Computed values

[GGA-PBEsol] Ru2AlSi (Fm-3m): resistivity at 300 K = 7 μΩ cm
[r²SCAN] CeIrPN (P4/nmm): resistivity at 300 K = 49 μΩ cm